ordered Mg0.5Cd0.5SiP2 (space group I-4), under biaxial strain of +1.2% in the (001) plane by DFT-PBEsol => elastic strain energy 1.610 meV per atom, mean in-plane normal stress in the tension-positive convention 1.020 GPa
intermetallic TiAg3 (space group P6_3/mmc), under biaxial strain of +2% in the (0001) plane by DFT-HSE06 (remark: doubtful) => elastic strain energy 7.520 meV per atom, mean in-plane normal stress in the tension-positive convention 3.283 GPa
ordered Sn0.3Ge0.1Si0.6 (space group R3m), applied [0001]–[11-20] shear of +2.25% by DFT-PBEsol => elastic strain energy 1.400 meV per atom, shear stress 0.827 GPa
zirconium sulfide (ZrS3) (space group P2_1/m), uniaxial ε_[100] = +2%, ε⊥ = 0 by rVV10 => elastic strain energy 2.406 meV per atom, applied uniaxial stress (σ > 0 for tension) 1.869 GPa